{"compound": "HfSbTe", "space_group": "Immm", "system": "(100)-oriented surface, slab thickness = 3.8 Å", "method": "HSEsol", "remark": "doubtful: this k-mesh is coarse for a metal", "CBM depth below vacuum [eV]": 4.0}
{"compound": "Ta2AlC MAX phase", "space_group": "P63/mmc", "method": "optB88-vdW", "electronic density of states near the Fermi level (within about 0.4 eV) [states/eV per atom]": 0.318}
{"compound": "Ga₂Rh₄Mg₅", "space_group": "P1̄", "method": "r²SCAN", "electronic density of states near the Fermi level (within about 0.4 eV) [states/eV per atom]": 0.255}
{"compound": "LiCaSi2", "space_group": "Pnma", "method": "LDA", "electronic density of states near the Fermi level (within about 0.4 eV) [states/eV per atom]": 0.297}
{"compound": "U2SbN2", "space_group": "I4/mmm", "system": "neutral Sb vacancy, 25-atom cell", "method": "r2SCAN+SOC", "electronic density of states near the Fermi level (within about 0.4 eV) [states/eV per atom]": 0.787, "total spin moment ms of the cell [μ_B]": 16.71, "maximum local spin moment [μ_B]": 1.711, "magnitude of the largest atomic orbital magnetic moment [μ_B]": 1.258}
{"compound": "AgW", "space_group": "Cmme", "method": "v2-sregTM", "electronic density of states near the Fermi level (within about 0.2 eV) [states/eV per atom]": 0.487, "Fermi-surface average of vF [10⁵ m/s]": 5.589}
{"compound": "RbSiH3", "space_group": "P21/m", "system": "(100) surface, 13.8 Å film", "method": "HISS+SOC", "calculated band gap Eg [eV]": 3.6}
{"compound": "Ba2AgAuAs2", "space_group": "P-6m2", "system": "neutral Au vacancy, 24-atom cell", "method": "LDA", "electronic density of states near the Fermi level (within about 0.4 eV) [states/eV per atom]": 0.215}
{"compound": "InSbSe₃", "system": "Pb replacing In in a sheet, 1-in-4 replacement", "method": "r²SCAN", "remark": "doubtful", "E_vac − EF [eV]": 5.5}
{"compound": "AlCu₂Ni", "space_group": "P4/mmm", "method": "AM05", "electronic density of states near the Fermi level (within about 0.4 eV) [states/eV per atom]": 0.414}
{"compound": "TiRh3", "space_group": "Pm-3m", "system": "In substituting for Ti, 1 in 8", "method": "HSE06", "electronic density of states near the Fermi level (within about 0.4 eV) [states/eV per atom]": 0.576}
{"compound": "Al₅Co₆Ta", "space_group": "Cmmm", "system": "(010)-oriented surface, slab thickness = 12.2 Å", "method": "PBEsol", "net magnetization [Bohr magnetons per atom]": 0.0}